First-principles data

Formula & Case & Method & Remark & Result \\
\hline
corundum (Al$_2$O$_3$) & C at the O position next to Y at the Al position, charge +3, spin 1/2, about C1 symmetry, nucleus: Al with 5 O at 1.83 to 1.99 Å and 1 C at 2.19 Å, 2.19 Å from the atom with the most spin & r2SCAN on HSE06 geometries & - & ²⁷Al quadrupolar coupling constant 5.25 MHz; spin density integrated over the atom's Voronoi cell 0.019 electrons \\
gaseous ZnCl(NEtMe) & name: chloro(ethylmethylamido)zinc & binary-encounter-Bethe (BEB) theory on G0W0 levels//ωB97X-D3(BJ) & not checked against measurements & total ionization cross section at an incident electron energy of 70 eV 17.3 Å²; total ionization cross section at an incident electron energy of 100 eV 17.0 Å²; total ionization cross section at an incident electron energy of 200 eV 13.9 Å²; total ionization cross section at an incident electron energy of 500 eV 8.55 Å²; total ionization cross section at an incident electron energy of 1000 eV 5.32 Å² \\